formula	space group	case	theory	formation energy [eV]
ScHf₂NbO₈ (scandium hafnium niobium oxide)	I4̄	neutral Hf-site vacancy (4-fold site), 24-atom supercell, elemental reference states	r2SCAN+D3(BJ)-ATM	17.06
MgPt₃ intermetallic	Pm3̄m	neutral Pt-site vacancy, 32-atom cell, Pt-rich growth conditions	r2SCAN+SOC	1.71